{"formula": "rhombohedral FeNi", "sg": "No. 166", "case": "+0.8% (0001) biaxial strain", "xc": "DFT-PBE", "lattice parameter a [Å]": 2.536, "c lattice constant [Å]": 12.34, "ρ [g/cm³]": 8.301, "mean nearest-neighbour distance [Å]": 2.525, "d_min(Fe–first shell) [Å]": 2.525, "maximum first-shell Fe–neighbour separation r_max [Å]": 2.536, "observed": "unstrained FeNi (tetrataenite, P4/mmm): density 8.275 g/cm³ (calculated from cell)"}
{"formula": "willemite-II Si3N4", "xc": "DFT-PBE", "minimum optical phonon frequency ω_min at the Γ point (imaginary modes negative) [cm-1]": 277.1, "orientationally averaged electronic relative permittivity ε_r,∞": 4.692, "observed": "Si3N4 (phase not stated): electronic permittivity 4"}
{"formula": "tetragonal VNiBa2O6", "sg": "No. 123", "xc": "CHGNet 0.3.0 (machine-learned potential)", "atomic volume [Å3/atom]": 13.0}
{"formula": "Zr2Hf3S10", "case": "two-dimensional crystal", "xc": "DFT-PBE", "CBM depth below vacuum [eV]": 5.20}
{"formula": "monoclinic CuNi2Co", "sg": "No. 12", "xc": "DFT (r2SCAN)", "remark": "doubtful: it includes the strain energy of another functional's geometry", "formation energy [eV atom⁻¹]": 0.06}
{"formula": "rhombohedral Co3Fe4", "sg": "No. 146", "xc": "DFT-PBEsol", "D(E) averaged from about 0.2 eV below to about 0.2 eV above E_F [states/eV per atom]": 1.070, "spin polarisation of the electronic states near the Fermi level [%]": -49.89, "maximum local spin moment [μ_B]": 2.497}
{"formula": "monoclinic NiCo2Pd", "sg": "No. 11", "xc": "DFT-PBEsol", "net magnetization [Bohr magnetons per atom]": 1.08}
{"formula": "orthorhombic SiO2", "sg": "No. 70", "case": "-0.5% (001) biaxial strain", "xc": "non-SCC DFTB (tight binding)", "strain energy E_s [meV/atom]": 0.278, "average in-plane stress (tensile positive) [GPa]": -0.681}
{"formula": "tetragonal MgCl2", "sg": "No. 136", "xc": "DFT (r2SCAN)", "static ε_r": 7.6}
{"formula": "trigonal Ta2N", "sg": "No. 164", "xc": "DFT (LDA)", "remark": "without LO-TO splitting", "highest Γ-point phonon frequency [cm-1]": 586}
{"formula": "PbSi2Ge3", "sg": "I-4m2", "xc": "DFT-PBEsol", "remark": "doubtful", "D(E) averaged from about 0.2 eV below to about 0.2 eV above E_F [states/eV per atom]": 0.072}
{"formula": "HfTe2", "sg": "P-3m1", "xc": "rev-vdW-DF2", "atomic volume [Å3/atom]": 30.9}
{"formula": "monoclinic ZrGeSi4N8", "sg": "No. 6", "xc": "DFT-PBE", "d_min(Ge–first shell) [Å]": 1.885, "maximum first-shell Ge–neighbour separation r_max [Å]": 1.902}
{"formula": "orthorhombic AlGa3Mn4", "sg": "No. 47", "xc": "rev-vdW-DF2", "D(E) averaged from about 0.2 eV below to about 0.2 eV above E_F [states/eV per atom]": 0.489, "spin polarisation of the electronic states near the Fermi level [%]": -27.43, "maximum local spin moment [μ_B]": 2.348}
{"formula": "MoO2", "case": "two-dimensional crystal, ε_biax = +4% in plane", "xc": "DFT-PBEsol", "IP [eV]": 6.34}
{"formula": "MnSeTe", "sg": "P21/c", "case": "-2.4% uniaxial strain along [001]", "xc": "PET-OMat-S (machine-learned potential)", "atomic volume [Å3/atom]": 18.8}